Computed values

At the DFT-LDA level, MgCdScN in Pm (Pm order with 33% unlike pairs) (remark: doubtful: it includes the strain energy of another functional's geometry) shows a ΔE relative to the P2/m configuration of -3.442 meV per atom.